First-principles data

Y/P co-substituted Pca2₁ HfO2 (Y on 3.12% of cation sites, P on 3.12% of cation sites) (σ = 0, Hf30YPO64 SQS (one configuration), monodomain, direction 1 = longest axis, direction 3 = +P defined from the fluorite structure) was studied in LDA (remark: not checked against measurements), where its d33 equals -2.0 pm/V, its d31 equals -2.1 pm/V, its d32 equals -2.0 pm/V, its d15 equals -1.3 pm/V, its d24 equals 8.2 pm/V and its piezoelectric strain coefficient d33,f of a laterally clamped film, along c equals -3.48 pm/V.
Within r2SCAN+rVV10, polar orthorhombic HfO2 (No. 29) with 3.12% of the anions replaced by C and 3.12% of the O sites vacant to balance charge (no applied stress, Hf32C2O60 model cell, single-domain crystal, axis convention: 1 the longest axis, 3 parallel to P on the fluorite-referenced branch) (remark: not checked against measurements) is found to have a d33 of -2.1 pm/V, a d31 of -2.2 pm/V, a d32 of -1.3 pm/V, a d15 of -0.4 pm/V, a d24 of 7.8 pm/V and a piezoelectric strain coefficient d33,f of a laterally clamped film, along c of -3.19 pm/V.
Within HSE06, ZrO2:(V,N) in the polar Pca2₁ phase, 3.12% cation-site V and 1.56% anion-site N (σ = 0, Zr31VO63N SQS (one configuration), monodomain, direction 1 = longest axis, direction 3 = +P defined from the fluorite structure) (remark: not checked against measurements; functionals disagree widely) is found to have a d33 of -1.4 pm/V and a piezoelectric strain coefficient d33,f of a laterally clamped film, along c of -3.68 pm/V.
Within r2SCAN+rVV10, Ag-doped polar orthorhombic HfO2 (Pca2₁) with Ag on 6.25% of cation sites and charge-compensating vacancies on 4.69% of O sites (σ = 0, Hf30Ag2O61 SQS (one configuration), monodomain, direction 1 = longest axis, direction 3 = +P defined from the fluorite structure) (remark: not checked against measurements; uncertain, as one strain is very soft) is found to have a d33 of -1.8 pm/V, a d31 of 5.8 pm/V, a d32 of -5.6 pm/V, a d15 of 8.8 pm/V and a d24 of 14.3 pm/V.
Within LDA, Hf0.5Zr0.5O2:(Gd,F) in the polar Pca2₁ phase, 12.5% cation-site Gd and 6.25% anion-site F (σ = 0, Hf14Zr14Gd4O60F4 SQS (one configuration), monodomain, direction 1 = longest axis, direction 3 = +P defined from the fluorite structure) (remark: not checked against measurements) is found to have a d33 of -3.2 pm/V, a d31 of -0.4 pm/V, a d32 of -2.1 pm/V, a d15 of -1.0 pm/V, a d24 of 8.4 pm/V and a piezoelectric strain coefficient d33,f of a laterally clamped film, along c of -4.09 pm/V.
Within PBEsol, Tb-doped polar orthorhombic Hf0.5Zr0.5O2 (Pca2₁) with Tb on 18.8% of cation sites and charge-compensating vacancies on 4.69% of O sites (σ = 0, Hf13Zr13Tb6O61 SQS (one configuration), monodomain, direction 1 = longest axis, direction 3 = +P defined from the fluorite structure) (remark: not checked against measurements; the polar phase is strongly distorted; a more distorted form of the stress-free polar phase is lower) is found to have a d33 of -1.0 pm/V, a d31 of 3.8 pm/V, a d32 of -1.9 pm/V, a d15 of 2.0 pm/V, a d24 of 10.9 pm/V and a piezoelectric strain coefficient d33,f of a laterally clamped film, along c of -0.65 pm/V.
Within PBEsol, HfO2 (polar orthorhombic, Pca2_1) with Sr on 3.12% of cation sites and O-site vacancies of which 1.56% of O sites are compensating and 1.56% uncompensated (σ = 0, Hf31SrO62 SQS (one configuration), monodomain, direction 1 = longest axis, direction 3 = +P defined from the fluorite structure) (remark: not checked against measurements) is found to have a d33 of -2.5 pm/V, a d31 of -1.9 pm/V, a d32 of -2.3 pm/V, a d15 of -2.2 pm/V, a d24 of 7.4 pm/V and a piezoelectric strain coefficient d33,f of a laterally clamped film, along c of -3.83 pm/V.
Within HSE06, wurtzite-phase Zn0.67Mg0.33O in which sulfur occupies 8.33% of the anion positions (stress-free, Zn32Mg16O44S4 SQS supercell, one configuration, monodomain) (remark: the same calculation in r2SCAN+rVV10 missed its lab check) is found to have a d33 of 11.6 pm/V, a d31 of -5.3 pm/V, a d15 of -9.1 pm/V and a piezoelectric strain coefficient d33,f of a laterally clamped film, along c of 6.50 pm/V.
wurtzite-type ZnO containing Sc at 8.33% of cation sites and charge-balancing cation vacancies at 4.17% of cation sites (stress-free, Zn42Sc4O48 SQS supercell, one configuration, monodomain) was studied in r²SCAN (remark: the same calculation in r2SCAN+rVV10 missed its lab check; functionals disagree widely), where its d33 equals 25.8 pm/V and its piezoelectric strain coefficient d33,f of a laterally clamped film, along c equals 13.43 pm/V.
polar orthorhombic (Pca21) HfO2 with La on 12.5% of the cation sites and compensating vacancies on 3.12% of the O sites, with the dopants filling adjacent cation planes in turn, normal to the polar phase's c axis (stress-free, Hf28La4O62 cell, single domain, axis 1 the long one and 3 along the polarization as counted from fluorite) was studied in r2SCAN+rVV10 (remark: not checked against measurements; the polar phase is strongly distorted), where its d33 equals -2.2 pm/V, its d31 equals -0.2 pm/V, its d32 equals -1.3 pm/V, its d15 equals -0.2 pm/V, its d24 equals 5.9 pm/V and its piezoelectric strain coefficient d33,f of a laterally clamped film, along c equals -2.75 pm/V.
Ga/P co-substituted Pca2₁ Hf0.5Zr0.5O2 (Ga on 6.25% of cation sites, P on 6.25% of cation sites) (σ = 0, Hf14Zr14Ga2P2O64 SQS (one configuration), monodomain, direction 1 = longest axis, direction 3 = +P defined from the fluorite structure) was studied in r2SCAN+rVV10 (remark: not checked against measurements; functionals disagree widely), where its d33 equals 0.3 pm/V and its piezoelectric strain coefficient d33,f of a laterally clamped film, along c equals -2.30 pm/V.
Within HSE06, Hf0.5Zr0.5O2 in the polar orthorhombic Pca2_1 structure with Al replacing 3.12% and Gd replacing 3.12% of the cations, charge-balanced by vacancies on 1.56% of the O sites (σ = 0, Hf15Zr15AlGdO63 SQS (one configuration), monodomain, direction 1 = longest axis, direction 3 = +P defined from the fluorite structure) (remark: not checked against measurements) is found to have a d33 of -1.8 pm/V, a d31 of -5.3 pm/V, a d32 of -1.6 pm/V, a d15 of -4.2 pm/V, a d24 of 8.1 pm/V and a piezoelectric strain coefficient d33,f of a laterally clamped film, along c of -3.57 pm/V.
Y/P co-substituted Pca2₁ Hf0.5Zr0.5O2 (Y on 3.12% of cation sites, P on 3.12% of cation sites) (σ = 0, Hf15Zr15YPO64 SQS (one configuration), monodomain, direction 1 = longest axis, direction 3 = +P defined from the fluorite structure) was studied in LDA (remark: not checked against measurements), where its d33 equals -2.5 pm/V, its d31 equals -1.6 pm/V, its d32 equals -2.3 pm/V, its d15 equals -1.2 pm/V, its d24 equals 9.0 pm/V and its piezoelectric strain coefficient d33,f of a laterally clamped film, along c equals -3.96 pm/V.
Ca/Ta co-substituted Pca2₁ HfO2 (Ca on 6.25% of cation sites, Ta on 12.5% of cation sites) (σ = 0, Hf26Ta4Ca2O64 SQS (one configuration), monodomain, direction 1 = longest axis, direction 3 = +P defined from the fluorite structure) was studied in LDA (remark: not checked against measurements), where its d33 equals -1.8 pm/V, its d31 equals -1.9 pm/V, its d32 equals -1.9 pm/V, its d15 equals -0.7 pm/V, its d24 equals 10.2 pm/V and its piezoelectric strain coefficient d33,f of a laterally clamped film, along c equals -3.08 pm/V.
wurtzite ZnO with Na on 8.33% of the cation sites and compensating vacancies on 4.17% of the O sites (stress-free, Zn44Na4O46 SQS supercell, one configuration, monodomain) was studied in HSE06 (remark: the same calculation in r2SCAN+rVV10 missed its lab check), where its d33 equals 10.5 pm/V, its d31 equals -5.1 pm/V, its d15 equals -11.0 pm/V and its piezoelectric strain coefficient d33,f of a laterally clamped film, along c equals 5.80 pm/V.
wz-Al0.67Sc0.33N:Ca,Ti with 8.33% Ca and 8.33% Ti as percentages of all cation sites (stress-free, Al24Sc16Ti4Ca4N48 SQS supercell, one configuration, monodomain) was studied in PBEsol (remark: the same calculation in r2SCAN+rVV10 missed its lab check; uncertain, as one strain is very soft; functionals disagree widely), where its d33 equals 77.9 pm/V.